Simulation summary

[mBEEF] Cr8C7P [C2] (remark: doubtful: it includes the strain energy of another functional's geometry): energy of mixing ΔE_mix (reference states: CrP and CrC, both in space group Cmcm) = 66.57 meV per atom